DFT results

hybrid DFT (HSE06) gives KMo2O4 (space group P-1, #2) a calculated E_gap of 1.3 eV. hybrid DFT (HSE06) gives BeHfSiO5 (space group P1, #1) a calculated E_gap of 6.5 eV. DFT (r2SCAN) predicts that Si3As4 (space group C2/m, #12) has a calculated E_gap of 0.7 eV. r2SCAN+U predicts that Cu4Ti3O8 (space group R32) has a calculated E_gap of 1.8 eV. hybrid DFT (HSE06) predicts that Be2Si9S20 (space group P-42m, #111) has a calculated E_gap of 3.2 eV. r2SCAN+rVV10 predicts that Cu2CdSiSeS3 (space group Cm, #8) has a calculated E_gap of 1.3 eV. DFT (r2SCAN) predicts that RuVO4 (space group P-42_1m, #113) has a calculated E_gap of 0.0 eV. hybrid DFT (HSE06) gives orthorhombic Sr2Ge (space group Pnma, #62) a calculated E_gap of 0.8 eV.